Computed values

Y₄SbAs₂Se (#10)
functional: r2SCAN+rVV10
colour CIELAB (L*): 63
colour CIELAB (a*): -1
colour CIELAB (b*): -3
colour CIELAB (C*): 3

ZnPtRuSc (#47)
functional: r2SCAN
colour CIELAB (L*): 79
colour CIELAB (a*): -3
colour CIELAB (b*): 2
colour CIELAB (C*): 4

Au2AlSn2 (Cmc21)
functional: r2SCAN
colour CIELAB (L*): 82
colour CIELAB (a*): 0.00
colour CIELAB (b*): 2
colour CIELAB (C*): 2

Cu₂Fr₃Br₇ (#139)
functional: r2SCAN+rVV10
colour CIELAB (L*): 19
colour CIELAB (a*): 25
colour CIELAB (b*): -18
colour CIELAB (C*): 31

perovskite-type Rh₃YB (#221)
functional: r2SCAN
colour CIELAB (L*): 80
colour CIELAB (a*): 1
colour CIELAB (b*): -6
colour CIELAB (C*): 6

Zr3Ir5 (Cmmm)
functional: r2SCAN
colour CIELAB (L*): 78
colour CIELAB (a*): 0.00
colour CIELAB (b*): 2
colour CIELAB (C*): 2

Al₂Ga₂Hf₃ (#71)
functional: r2SCAN
colour CIELAB (L*): 76
colour CIELAB (a*): -1
colour CIELAB (b*): 1
colour CIELAB (C*): 2

tetragonal SrCrO3 (P4/mmm)
functional: r2SCAN+U
colour CIELAB (L*): 50
colour CIELAB (a*): -7
colour CIELAB (b*): -2
colour CIELAB (C*): 7

Ga₄Zn₃PdY₂ (#115)
functional: r2SCAN
colour CIELAB (L*): 80
colour CIELAB (a*): -1
colour CIELAB (b*): 3
colour CIELAB (C*): 3

Pt₆Ba₂SiAs (#166)
functional: r2SCAN
colour CIELAB (L*): 74
colour CIELAB (a*): 0.00
colour CIELAB (b*): -1
colour CIELAB (C*): 1

InPdBa (#57)
functional: r2SCAN
colour CIELAB (L*): 81
colour CIELAB (a*): -2
colour CIELAB (b*): 13
colour CIELAB (C*): 13

CrNi5 (P-62m)
functional: r2SCAN
colour CIELAB (L*): 84
colour CIELAB (a*): 3
colour CIELAB (b*): 4
colour CIELAB (C*): 5

Rh₂TaSc (#123)
functional: r2SCAN
colour CIELAB (L*): 76
colour CIELAB (a*): 0.00
colour CIELAB (b*): 6
colour CIELAB (C*): 6

GaRhNiNb (#119)
functional: r2SCAN
colour CIELAB (L*): 78
colour CIELAB (a*): 1
colour CIELAB (b*): 1
colour CIELAB (C*): 2

ZnIr₂Ta (#139)
functional: r2SCAN
colour CIELAB (L*): 76
colour CIELAB (a*): 0.00
colour CIELAB (b*): -1
colour CIELAB (C*): 1

Au₁₂Pt₅Ba₂ (#166)
functional: r2SCAN
colour CIELAB (L*): 77
colour CIELAB (a*): 4
colour CIELAB (b*): 0.00
colour CIELAB (C*): 4

AlMg₃Ca₄ (#123)
functional: r2SCAN
colour CIELAB (L*): 82
colour CIELAB (a*): -2
colour CIELAB (b*): 3
colour CIELAB (C*): 4

Al₃PdRh₂ (#123)
functional: r2SCAN
colour CIELAB (L*): 75
colour CIELAB (a*): 1
colour CIELAB (b*): 12
colour CIELAB (C*): 12

Y4Ru3Cu (P4/mmm)
functional: r2SCAN
colour CIELAB (L*): 77
colour CIELAB (a*): 2
colour CIELAB (b*): 7
colour CIELAB (C*): 7

Ga₃FeTa₂ (#194)
functional: r2SCAN
colour CIELAB (L*): 75
colour CIELAB (a*): 1
colour CIELAB (b*): 0.00
colour CIELAB (C*): 1

Sn₂PdYb (#63)
functional: r2SCAN
colour CIELAB (L*): 78
colour CIELAB (a*): -2
colour CIELAB (b*): 2
colour CIELAB (C*): 3

perovskite PdEuH₃
functional: r2SCAN
colour CIELAB (L*): 57
colour CIELAB (a*): 11
colour CIELAB (b*): 3
colour CIELAB (C*): 11

GaV₄C₂Sb (#187)
functional: r2SCAN
colour CIELAB (L*): 79
colour CIELAB (a*): -5
colour CIELAB (b*): 8
colour CIELAB (C*): 10

MgAg₃Y₂Se₆ (#12)
functional: r2SCAN
colour CIELAB (L*): 53
colour CIELAB (a*): -1
colour CIELAB (b*): -11
colour CIELAB (C*): 11